DFT results

We ran PBEsol ΔSCF on r²SCAN+rVV10 geometries on a C atom (in C4H10OSi; bonded to 3 H and O) of the adsorbed product of the step O-H* + O-Si(nPr)(OMe)2* → (O)2Si(nPr)(OMe)* + MeOH (earlier: Si(nPr)(OMe)3 binds at O-H and loses OMe as MeOH) on OH-terminated amorphous SiO2 (4.1 OH nm⁻²) (θ = 0.69 nm⁻²) (remark: not checked against measurements; one small patch, and a learned potential made the glass; the surface is metastable, as it has a lower form; the product may have lower forms) and found that its core-level C 1s binding-energy shift (relative to C bonded to 3 H and O in gaseous Si(nPr)(OMe)3) is 0.15 eV.